Simulation summary

With PET-OMat-S (machine-learned potential), we obtain for tetragonal TiIrAgAl6 [#99] a formation energy of -0.2 eV/atom.
With PET-OMat-S (machine-learned potential), we obtain for orthorhombic Ti2VSi3 [#38] (remark: without LO-TO splitting) a highest zone-center phonon frequency of 392 cm-1.
Calculations on cubic MgLiCuZn [#216] with HSE06 yield a formation energy of -0.1 eV/atom.
Calculations on orthorhombic Co2N [#58] (+1.8% shear, axes [001] and [100]) with PBEsol yield a density of states within about 0.2 eV of the Fermi level of 0.876 states/eV per atom, an energy relative to the unstrained cell of 1.040 meV/atom and a shear stress of 2.107 GPa.